Simulation summary

amorphous Si3N4 surface with 4.3 NH2 nm⁻² and 4.3 NH nm⁻², reaction [C6H4N3]* + Ru(tmm)(CO)3 → [C6H4N3]Ru(tmm)(CO)2* + CO (Ru(tmm)(CO)3 = tricarbonyl(trimethylenemethane)ruthenium) at a full inhibitor layer of benzotriazole (bound by benzotriazole + NH2* → C6H4N3* + NH3; 3.4 per nm²), 1.16 nm² cell, gas at 10 Pa
functional: transition-state theory on ωB97M-V//r²SCAN+rVV10
remark: not checked against measurements; from a constrained structure, not a true saddle; its edge-sharing tetrahedra may be unusually reactive; one patch of a glass that a learned potential made; the final products' energy is unknown; the slab has a lower form; with estimated vibrations
log10 of the site-normalised net rate (s⁻¹) at 150 °C, parallel reactions not considered: -38.5
log10 of the site-normalised net rate (s⁻¹) at 250 °C, parallel reactions not considered: -31.2
log10 of the site-normalised net rate (s⁻¹) at 350 °C, parallel reactions not considered: -26.2